First-principles data

Crystal & Case & Functional & Remark & SAM formation energy per molecule vs the unfunctionalized surface and gas-phase precursor (negative if exothermic) [eV] \\
\hline
clean anatase TiO$_2$(101) surface & ordered monolayer of the phosphonic acid C7H9O3P (R-PO(OH)2 → RPO3H* + H*, R = benzyl, H* on a surface anion), 3.45 × 10¹⁴ molecules/cm², 2 per cell & BEEF-vdW on rev-vdW-DF2 geometries & not checked against measurements & -1.95 \\